TiPt4Al (Cmmm) / EAM (force field) (remark: doubtful: it relaxed to a cell whose proportions differ from the given one's by over 8%) / bulk modulus 197 GPa
Ta$_{5}$Cr (P$\bar{3}$m1, No. 164) / HSE03 / bulk modulus 201 GPa
BeMg$_{4}$S$_{5}$ (I$\bar{4}$m2, No. 119) / DFT-PBEsol / bulk modulus 64 GPa
YRhAu$_{2}$ (I4/mmm, No. 139) / MACE-MPA-0 (machine-learned potential) / bulk modulus 127 GPa
ordered CaSe0.125S0.125Te0.75 (Pmm2) / DFT-PBEsol / bulk modulus 33 GPa
VPdS$_{2}$ (R$\bar{3}$m, No. 166) / DFT-PBEsol / bulk modulus 130 GPa
HfTa$_{2}$N (P4/nmm, No. 129) / MACE-MPA-0 (machine-learned potential) / bulk modulus 224 GPa
MgSc$_{2}$Zr (P4/mmm, No. 123) / PET-MAD-S 1.6 (machine-learned potential) / bulk modulus 52 GPa